O/Sc(1 ML)/Zr(0001) (ε = +2.2%) by r2SCAN (free layers: 2, k points: 12, layers: 4) -> O adsorption energy at 1/4 ML -6.57 eV, change in work function at 1/4 ML -0.24 eV